Calculated properties

1. hydrogen at the [1-10] tilt Σ11 (113) symmetric coincidence-site-lattice grain boundary in FCC Au, one impurity atom per 0.71 nm²: r2SCAN (remark: only its sign was checked against measurements) free-surface minus interface segregation energy per solute atom (Rice-Wang, negative = embrittling), with the most stable site on either fracture surface -0.70 eV, ΔW_sep (solute at its lowest-energy fracture-surface site) -0.16 J m-2
2. W solute atom in the Σ7 (321)/[-111] symmetric tilt GB in face-centred cubic Ir, one impurity atom per 0.83 nm²: r2SCAN (remark: only its sign was checked against measurements) free-surface minus interface segregation energy per solute atom (Rice-Wang, negative = embrittling), with the most stable site on either fracture surface -0.26 eV, ΔW_sep (solute at its lowest-energy fracture-surface site) -0.05 J m-2
3. Ni-for-Al substitution at the coincidence-site-lattice interface of θ-CuAl2(001) (Al-terminated) and α-quartz SiO2(0001) (O-terminated), A = 1.08 nm² per solute, coincidence lattice of 3:5 surface meshes, azimuthal rotation 15°, SiO2 strained by 3.5% and -0.4%: RPBE (remark: the same calculation in r2SCAN missed its lab check; an idealized interface, with no sites tried inside the SiO2; the partner has distorted; may depend strongly on the coverage; the conductor would break within itself first; the fracture surfaces are metastable; the bare oxygen-rich face may have a lower form) Rice-Wang change in cleavage work per impurity atom (negative when embrittling), impurity left on the CuAl2 side of the cleaved interface 0.48 eV
4. interstitial N at the coincidence interface of tetragonal MoSi2(110) with N-terminated WC-type TaN(0001), A = 0.71 nm² per solute, coincidence lattice of 4:9 surface meshes, azimuthal rotation 0.1°, TaN strained by 2.8% and 2.5%: r2SCAN (remark: this method missed its lab check; an idealized interface, with no sites tried inside the TaN; the fracture surfaces are metastable; the host has moments that may be an artifact) Rice-Wang change in cleavage work per impurity atom (negative when embrittling), impurity left on the MoSi2 side of the cleaved interface -1.44 eV, ΔW_sep/A, solute on the MoSi2 fracture surface -0.33 J m-2